Computed values

Crystal & Symmetry & System & Theory & Remark & Surface energy [J/m2] \\
\hline
TiPt$_2$Cu intermetallic & P4/mmm & (110) facet, 9.1 Å film & LDA & doubtful: it includes the strain energy of another functional's geometry & 1.72 \\
calcium chromium nitride Ca$_2$CrN$_3$ & P$\bar{1}$ & (100) facet, 14.1 Å film & r²SCAN & - & 1.17 \\
Ta$_3$W$_2$Mo intermetallic & P3m1 & (11$\bar{2}$0) facet, 4.6 Å film & r²SCAN & - & 2.97 \\
L12 Fe3Ni & Pm-3m & (111) surface, 8.0 Å film & r²SCAN & doubtful: it includes the strain energy of another functional's geometry & 2.11 \\
FeBi$_2$ intermetallic & I4/mcm & (101) facet, 6.5 Å film & r²SCAN & doubtful: it includes the strain energy of another functional's geometry & 0.29 \\
W$_2$NbGe$_2$Si$_4$(110) surface & I4mm & 9.2 Å film & MACE-MPA-0 (machine-learned potential) & - & 1.57 \\
cadmium mercury telluride Cd$_5$HgTe$_6$ & C2 & (100) facet, 20.7 Å film & r2SCAN+D3(BJ) & doubtful: it includes the strain energy of another functional's geometry & 0.40 \\
Sn$_4$PbSeTe$_4$(100) surface & I4/mmm & 8.8 Å film & GGA-PBEsol & - & 0.32 \\
Ni$_2$AuCu intermetallic & I$\bar{4}$m2 & (100) facet, 7.3 Å film & EAM (force field) & - & 1.50 \\
SrHfB₂C₂(112̄0) surface & P3̄m1 & 7.4 Å film & r²SCAN & - & 1.02 \\
CrIr$_5$ intermetallic & P4/mmm & (110) facet, 3.8 Å film & r²SCAN & doubtful: the cells may be in different spin or electronic states, so their differences needn't come from the stated change & 3.21 \\
Ti$_3$Sn intermetallic & I4/mmm & (100) facet, 6.0 Å film & optPBE-vdW & doubtful: it includes the strain energy of another functional's geometry & 1.67 \\